Calculated properties

At the r²SCAN+rVV10 on rev-vdW-DF2 geometries level, an ordered monolayer of the carboxylic acid C12H24O2 (R-COOH → RCOO* + ½ H2, R = undecyl) on bare W(110) (4.72 molecules per nm², 1 per cell) (remark: this kind of calculation missed its lab check; such changes were mostly too negative; a carboxylate has bent over, and binds through its carbon too) shows a work function change upon coating of -1.21 eV. At the rev-vdW-DF2 level, an ordered monolayer of the carboxylic acid C13H23F3O2 (R-COOH → RCOO* + ½ H2, R = 12,12,12-trifluorododecyl) on bare Ta(110) (4.35 molecules per nm², 1 per cell) (remark: this kind of calculation missed its lab check; such changes were mostly too negative; a carboxylate has bent over, and binds through its carbon too) shows a work function change upon coating of -0.34 eV. According to BEEF-vdW on rev-vdW-DF2 geometries, an ordered monolayer of the amine C18H39N (R-NH2 → RNH2*, R = octadecyl) on bare RuO2(110) (2.55 molecules per nm², 1 per cell) (remark: this kind of calculation missed its lab check; r2SCAN+rVV10's magnetism here may be an artefact; such changes were mostly too negative; without spin, though the layer may be magnetic) has a work function change upon coating of -1.75 eV. At the optB88-vdW on rev-vdW-DF2 geometries level, an ordered monolayer of the alcohol C4H10O (R-OH → RO* + ½ H2, R = butyl) on bare (111)-oriented platinum surface (1-molecule cell, 5 molecules/nm²) (remark: this kind of calculation missed its lab check; such changes were mostly too negative; noisy by about 0.05 eV) shows a work function change upon coating of -1.26 eV. At the r²SCAN+rVV10 on rev-vdW-DF2 geometries level, an ordered monolayer of the phosphonic acid C12H11O3P (R-PO(OH)2 → RPO3H* + H*, R = biphenyl-4-yl, H* on a surface anion) on clean AlN(10-10) surface (1-molecule cell, 3.24 molecules/nm²) (remark: this kind of calculation missed its lab check; such changes were mostly too negative; protons moved, so the layer isn't quite the equation's product) shows a ΔΦ (vacuum level shift, no band bending) of 1.19 eV. According to optB88-vdW on rev-vdW-DF2 geometries, an ordered monolayer of the alkene C8H3F5 (Si-H* + R-CH=CH2 → Si-CH2CH2R*, R = pentafluorophenyl) on Si(111):H (1 H per topmost Si) (2-molecule cell, 3.91 molecules/nm²) (remark: this kind of calculation missed its lab check; such changes were mostly too negative) has a ΔΦ (vacuum level shift, no band bending) of 1.03 eV. According to r²SCAN+rVV10 on rev-vdW-DF2 geometries, an ordered monolayer of the amine C4H11N (R-NH2 → RNH2*, R = butyl) on bare (110)-oriented copper surface (2-molecule cell, 4.46 molecules/nm²) (remark: this kind of calculation missed its lab check; such changes were mostly too negative; a thicker slab binds a little more weakly) has a work function change upon coating of -2.52 eV. At the rev-vdW-DF2 level, an ordered monolayer of the phosphonic acid C10H6F17O3P (R-PO(OH)2 → RPO3H* + ½ H2, R = 1H,1H,2H,2H-perfluorodecyl) on clean RuAl(110) surface (1-molecule cell, 2.66 molecules/nm²) (remark: this kind of calculation missed its lab check; r2SCAN+rVV10's magnetism here may be an artefact; such changes were mostly too negative) shows a work function change upon coating of -0.71 eV.